hydrogenated amorphous silicon carbonitride (SiCN:H) with 39% H (modelled as Si36N22C28H54), one CH4 molecule, at one cell's lowest site, centred 2.17 Å from the nearest atom of the undisturbed glass, closest contact H to H 2.11 Å, at rest by r2SCAN+rVV10 (remark: the glass is a bond-switching model) → harmonic wavenumber of the guest with the glass held still (highest mode) 3130 cm-1, harmonic wavenumber of the guest with the glass held still (2nd highest mode) 3120 cm-1, harmonic wavenumber of the guest with the glass held still (3rd highest mode) 3120 cm-1, harmonic wavenumber of the guest with the glass held still (4th highest mode) 3000 cm-1, harmonic wavenumber of the guest with the glass held still (5th highest mode) 1540 cm-1, harmonic wavenumber of the guest with the glass held still (6th highest mode) 1540 cm-1
Si-F bond cleavage in Si(SiH₃)₃-F (cluster model of halogen-etched Si) by aqueous OH⁻, 4 additional explicit H₂O, etchant at 1 mol L⁻¹, associative reaction path by ωB97M-V/SMD//B3LYP-D4 (remark: this method missed its lab check) → gas-phase electronic part of the Gibbs energy barrier at 25 °C 36.5 kJ/mol, continuum solvation part of the Gibbs energy barrier at 25 °C -15.8 kJ/mol, zero-point part of the Gibbs energy barrier at 25 °C -1.3 kJ/mol, thermal enthalpy part of the Gibbs energy barrier at 25 °C -1.8 kJ/mol, entropic (-TΔS) part of the Gibbs energy barrier at 25 °C 1.9 kJ/mol
gas-phase ion-pair formation e⁻ + AuMe(C2H4) → AuMe⁻ + C2H4⁺ + e⁻ by ωB97M-V//ωB97X-D3(BJ) (remark: not checked against measurements) → thermochemical threshold energy at 0 K 10.90 eV
a-InGaZnO (In:Ga:Zn = 5:1:3), Ga atom (neighbours O at 1.80, 1.81, 1.82 and 1.96 Å; nearest metal Ga at 3.02 Å; 2.63 Å from the defect) at interstitial H (charge +1; as a hydroxyl; nearest metals Zn at 2.4 Å, In at 2.6 Å, Ga at 2.6 Å, In at 2.8 Å and In at 3.1 Å) by r2SCAN ΔSCF (remark: not checked against measurements; a learned potential made the glass; without the cell's charged background, about 0.2 eV higher per unit of positive charge) → core-level Ga 2p binding-energy shift (relative to its element's mean in the defect-free film) 0.11 eV
COOH(a) → COH(a) + O(a) on the Rh(211) facet by harmonic transition-state theory on rev-vdW-DF2 (remark: this method missed its lab check on barriers) → log10 of the forward rate constant in s⁻¹ (200 °C) -1.2, log10 of the forward rate constant in s⁻¹ (300 °C) 1.2, log10 of the forward rate constant in s⁻¹ (400 °C) 2.9, log10 of the backward rate constant in s⁻¹ (300 °C, per site at unit coverages) 0.6
surface reaction SiH₂F_ads → SiH₂_ads + F_ads on NiSi(111), Ni/Si termination by optB88-vdW//rev-vdW-DF2 (remark: the same calculation in rev-vdW-DF2 missed its lab check) → activation barrier from the adsorbed reactant 0.63 eV
Ge(SiH₃)₃-SiH₃ cluster model of SiGe at the first transition state of germanium–silicon bond scission by OH⁻ in water, 3 further explicit waters, etchant at 1 mol/L, direct path with no adduct; at this point: Ge-O forms and Ge-Si breaks by B3LYP-D4/C-PCM → Ge-Si distance (bond to the leaving group) 2.562 Å, magnitude of the imaginary frequency 73 cm-1, Ge-O distance (forming bond) 2.299 Å, angle between the forming bond and the bond to the leaving group 177 degrees
bixbyite Dy₂O₃, Si-on-O substitution (SiO) by r2SCAN with HSE06 band edges (remark: an unsure finite-size correction; such peaks were too low in GaN) → emission peak if radiative (hole capture at charge +3) 2.32 eV
the gas-phase ligand exchange RhCl(CO)2 + Si2H6 → RhH(CO)2 + SiH3SiH2Cl by transition-state theory with Eckart tunneling on PW6B95-D3(BJ)//ωB97X-D3(BJ) (remark: not checked against measurements; one step's saddle wasn't found in DFT; overstated, as the saddle lies below the reactants; the pair may be trapped as a complex) → log10 of the rate constant in cm³ molecule⁻¹ s⁻¹ (100 °C, high-pressure limit) -9.5, log10 of the rate constant in cm³ molecule⁻¹ s⁻¹ (200 °C, high-pressure limit) -9.6, log10 of the rate constant in cm³ molecule⁻¹ s⁻¹ (300 °C, high-pressure limit) -10.2, log10 of the rate constant in cm³ molecule⁻¹ s⁻¹ (400 °C, high-pressure limit) -10.8
monolayer of MoS2, one impact of a neutral 25 eV Xe atom, incident along the normal, on a line that passes 1.44 Å from S at the top and 1.89 Å from S at the top, slab at 0 K, depths below the host's highest atom, negative above it by r2SCAN molecular dynamics (remark: one trajectory, not a mean) → distance from the projectile to its nearest atom (at 1.3 fs) 4.08 Å, distance from the projectile to its nearest atom (at 11.6 fs) 3.51 Å, distance from the projectile to its nearest atom (at 22.3 fs) 2.94 Å, distance from the projectile to its nearest atom (at 33.4 fs) 2.46 Å, distance from the projectile to its nearest atom (at 45.7 fs) 2.23 Å, distance from the projectile to its nearest atom (at 48.5 fs) 2.23 Å
gaseous SiI⁻, triplet, anion of: iodosilylidyne radical by ωB97X-D3(BJ) → Hirshfeld charge on the Si atom -0.57 e, Hirshfeld charge on the I atom -0.43 e, Hirshfeld spin population on the Si atom 1.81, Hirshfeld spin population on the I atom 0.19
monoclinic Ga₂O₃, Ba-on-Ga substitution (BaGa), 4i site, CN = 4 (O), mean d = 1.85 Å by DFT-HSE06 (remark: this charge state isn't settled) → distance from the Ba atom to its nearest neighbour, O (charge +3) 2.46 Å, displacement of the Ba atom from the lattice site (charge +3) 1.19 Å
Mg:Hf₀.₅Zr₀.₅O₂ in the antipolar Pbca phase, 3.12 cation% Mg, with compensating V_O on 1.56% of O sites, in-plane cell vectors of the polar phase's (111) plane scaled by +1% biaxial strain, own orientation of lowest energy, one special quasi-random Zr₁₆Hf₁₅MgO₆₃ cell by DFT (LDA) (remark: not checked against measurements) → shortest edge of the pseudocubic cell 5.001 Å, middle edge of the pseudocubic cell 5.042 Å, longest edge of the pseudocubic cell 5.217 Å
B-doped wurtzite AlN with B on 12.5% of cation sites, 0 GPa, Al₄₂B₆N₄₈ quasirandom supercell, single configuration, one polar domain by r2SCAN+rVV10 (remark: this method missed its lab check) → piezoelectric constant d33 4.1 pm/V, piezoelectric constant d31 -1.7 pm/V, piezoelectric constant d15 -1.4 pm/V, piezoelectric constant d33,f of a clamped film (along c) 3.17 pm/V
isolated system of one neutral beryllium atom and one neutral magnesium atom, spin treatment: unrestricted, state: lowest found by scalar-relativistic PBE0 (remark: unlike r2SCAN's) → net number of unpaired spins (2 Å apart) 0.00
rhombohedral LiTaO₃ [No. 161], LiNbO₃ structure, strained along the (101̄0) normal, in-plane lattice vectors fixed by HSE06 on r2SCAN geometries (remark: not checked against measurements) → ideal strength in uniaxial strain (estimated at r2SCAN's peak strain) 11.0 GPa
sapphire (Al₂O₃), interstitial Ru atom (Ruᵢ), total magnetic moment 1 μB for q = +3 and 0 μB for q = +2, metastable configuration at q = +2 by DFT-HSE06 (remark: such values missed their lab check) → emission width at 0 K (electron capture at charge +3) 0.73 eV, emission width at 0 K (hole capture at charge +2) 0.72 eV
monoclinic HfO2 [P21/c], interstitial Hf, in its lowest form at each charge by DFT-HSE06 (remark: a doubtful state; not checked against measurements) → change in formation energy at a hydrostatic volume change of -1.5% (charge +4, Fermi level at the valence band top) 380 meV, change in formation energy at a hydrostatic volume change of +1.5% (charge +4, Fermi level at the valence band top) -460 meV, change in formation energy at -2% biaxial strain in the (001) plane (charge +4, Fermi level at the valence band top) 248 meV, change in formation energy at +2% biaxial strain in the (001) plane (charge +4, Fermi level at the valence band top) -528 meV, change in formation energy at -1% strain under uniaxial stress along [100] (charge +4, Fermi level at the valence band top) 15 meV, change in formation energy at +1% strain under uniaxial stress along [100] (charge +4, Fermi level at the valence band top) -29 meV
gas-phase addition pathway from MoO₂I₂ + H₂ to Mo(OH)₂I₂ by ωB97M-V//ωB97X-D3(BJ) (remark: not checked against measurements) → reaction enthalpy at 298 K -23.0 kJ/mol, Gibbs energy of reaction at 100 °C and 1 bar 10.8 kJ/mol, Gibbs energy of reaction at 200 °C and 1 bar 20.3 kJ/mol, Gibbs energy of reaction at 300 °C and 1 bar 29.8 kJ/mol, Gibbs energy of reaction at 400 °C and 1 bar 39.3 kJ/mol
anatase (TiO₂), H–H complex (Hᵢ–Hᵢ), charge +2, C2h symmetry, local vibrational mode: the 4th highest of 4, shared by the defect's H and H by DFT-r2SCAN (remark: may lie within the host's longitudinal optical band) → harmonic wavenumber 930 cm-1
half-monolayer (2×1) phase of O in triply coordinated sites on Mo(110), surface Mo atom (bonded to O and 10 Mo, and to Cl of the adsorbate; 1.1 Å below the adsorbate-free surface's top heavy atom; one of 2 alike) beside reacted SiHCl3 (split into Cl2HSi (on O) and Cl (on Mo)), surface coverage 0.89 nm⁻² by RPBE ΔSCF on r2SCAN+rVV10 geometries (remark: its lab check passed, but had no case like this; other products may be lower) → core-level Mo 3d5/2 binding energy (from the Fermi level, calibrated to one measured line) 228.06 eV, core-level Mo 3d5/2 binding-energy shift (relative to the substrate's own line) 0.16 eV
α-cristobalite SiO2(101) with 4.9 single silanols per nm², reaction O-H* + SiMe3Cl → O-SiMe2Cl* + CH4 (first ligand exchange), 1.63 nm² cell by r2SCAN+rVV10 (remark: other bonds change too) → zero-point correction to the activation barrier (from the adsorbed state) -0.09 eV, zero-point correction to the transition-state energy (relative to the separated reactants) -0.06 eV, zero-point correction to the reaction energy (from the separated reactants to the separated products) -0.02 eV
InGaZnO₄ (amorphous), O atom (bonded to 1 In and 2 Ga; 3.41 Å from the defect) at an O vacancy holding one H (charge +1; as H on metal; the missing O was bonded to 1 In and 2 Zn; nearest metals Zn at 2.0 Å, In at 2.1 Å, Zn at 2.3 Å, Ga at 2.8 Å and Ga at 3.0 Å) by DFT-r2SCAN (remark: such values missed their lab check; a learned potential made the glass) → quadrupole coupling C_Q of ¹⁷O 5.51 MHz, field-gradient asymmetry η 0.74
the Σ3 (7 7 -11)/(-5 -5 13)[1-10] asymmetric tilt grain boundary in fcc Ir by r2SCAN + Landauer transport (remark: this method missed its lab check; may not be converged) → specific resistance 0.638 fΩ m², mean electron reflection probability (incident from the (7 7 -11) grain) 55.0 %, mean electron reflection probability (incident from the (-5 -5 13) grain) 56.7 %, Landauer conductance per area 0.8753 ×10¹⁵ S/m²
polar orthorhombic (Pca21) Hf0.5Zr0.5O2 with N on 9.38% of the anion sites and compensating vacancies on 4.69% of the O sites, stress-free, one quasi-random Hf16Zr16O55N6 cell by DFT (LDA) (remark: not checked against measurements; a more distorted form of the stress-free polar phase is lower) → calculated band gap (counting any defect levels) 3.07 eV
clean (110) surface of RuAl, surface Ru atom (bonded to 6 Al and 4 Ru, and to F of the adsorbate; 0.1 Å above the adsorbate-free surface's top heavy atom; one of 3 alike) beside reacted WF6 (split into F4W (on Al and Ru) and 2 × F (on Al and Ru)), surface coverage 1.00 nm⁻² by r2SCAN ΔSCF on r2SCAN+rVV10 geometries (remark: its lab check passed, but had no case like this; other products may be lower) → core-level Ru 3d5/2 binding-energy shift (relative to the substrate's own line) -0.04 eV, initial-state part of the Ru 3d5/2 shift (relative to the substrate's own line) 0.07 eV, final-state (screening) part of the Ru 3d5/2 shift (relative to the substrate's own line) -0.11 eV
GaAs [F-43m], ordered alloy with C on 1 of 8 As sites, neutral Ga8As7C cell of symmetry F-43m, in tension along [111], other stresses relaxed by DFT-r2SCAN → shortest Ga-As distance (among the unstrained crystal's neighbours, at the highest stress) 2.44 Å, longest Ga-As distance (among the unstrained crystal's neighbours, at the highest stress) 2.95 Å, shortest Ga-C distance (among the unstrained crystal's neighbours, at the highest stress) 2.05 Å, longest Ga-C distance (among the unstrained crystal's neighbours, at the highest stress) 2.21 Å
rutile SnO2 [P42/mnm], F on O's site next to N on O's site, charge 0, atom: F with 3 Sn at 2.11 to 2.27 Å and 1 N at 2.68 Å, part of the defect by DFT-r2SCAN → Bader charge of F (ground state) -0.80 e
gas-phase dissociative electron attachment e⁻ + i-C3F7 → C3F6 + F⁻, parent molecule: heptafluoroisopropyl radical by r2SCAN-D4//ωB97X-D3(BJ) (remark: not checked against measurements) → thermochemical threshold energy at 0 K -0.25 eV
Cl in place of one Mo atom 0.6 Å below the Si-terminated Mo3Si(110) surface, Cl relaxes off the site by rev-vdW-DF2 (remark: metastable, as the impurity lies lower away from the site) → height of Cl above the clean surface's top atoms 0.53 Å, displacement of Cl from the lattice site 1.93 Å, distance from Cl to the nearest Mo 2.60 Å, distance from Cl to the nearest Si 2.76 Å, Bader charge of Cl -0.56 e, largest displacement of a host atom 0.14 Å
a-InGaZnO (In:Ga:Zn = 2:1:2), Zn atom (neighbours O at 1.89, 2.00, 2.01 and 2.13 Å; nearest metal Zn at 2.99 Å; 3.56 Å from the defect) at interstitial H (charge +1; as a hydroxyl; nearest metals Ga at 2.3 Å, Zn at 2.5 Å, In at 2.5 Å, Ga at 2.6 Å and Zn at 2.9 Å) by LAK on r2SCAN geometries (remark: such values missed their lab check; a learned potential made the glass) → quadrupole coupling C_Q of ⁶⁷Zn 27.3 MHz, field-gradient asymmetry η 0.35
the gas-phase reaction WF5(OMe) → WF5 + OMe by a collision-limit estimate on CCSD(T)//PBE0-D3(BJ) (remark: not checked against measurements) → log10 of an upper bound on the high-pressure rate constant in s⁻¹ (200 °C) -23.4, log10 of an upper bound on the high-pressure rate constant in s⁻¹ (300 °C) -15.9, log10 of an upper bound on the high-pressure rate constant in s⁻¹ (400 °C) -10.7